Simulation summary

Within MACE-MPA-0 (machine-learned potential), Co9Ta2W in R3m, no. 160 is found to have a volume of 12.0 Å³/atom. GaIn2O6Y in R3, no. 146 (+2% uniaxial strain along [1-100]) was studied in DFT-PBE, where its lattice constant c equals 14.49 Å, its density equals 6.295 g/cm³, its mean distance to the nearest neighbour equals 2.081 Å, its shortest distance from Ga to its first shell of neighbours equals 1.968 Å, its longest distance from Ga to its first shell of neighbours equals 2.180 Å and its mean transverse strain equals -0.699 %. GaIn2O6Sc in P-6m2, no. 187 was studied in DFT-PBE, where its lattice constant a equals 3.428 Å, its lattice constant c equals 12.42 Å, its density equals 5.787 g/cm³, its mean distance to the nearest neighbour equals 2.059 Å, its shortest distance from In to its first shell of neighbours equals 2.230 Å and its longest distance from In to its first shell of neighbours equals 2.249 Å. Within DFT-PBEsol, ordered Al0.25Ga0.75Sb0.25P0.75 in R3m, no. 160 is found to have a transverse speed of sound in a polycrystal of 3.215 km/s and an elastic Debye temperature of 378.6 K. ordered Sn1.25Ge0.75Pb in P3m1, no. 156 was studied in MACE-MPA-0 (machine-learned potential), where its formation energy equals 0.19 eV/atom. h-scandium nitride in P63/mmc, no. 194 was studied in GW (G0W0@LDA), where its theoretical band gap equals 1.60 eV. Experimentally, ScN (Fm-3m) has a band gap of 0.9 eV. B4NP3 in R3m, no. 160 was studied in DFT (r2SCAN) (remark: doubtful), where its mean electron effective mass equals 0.38 m_e. GeMnS2 in C2/m, no. 12 (-1.5% biaxial strain in the (001) plane) was studied in DFT-PBE, where its longest distance from Ge to its first shell of neighbours equals 2.704 Å and its strain normal to the (001) plane equals 1.281 %.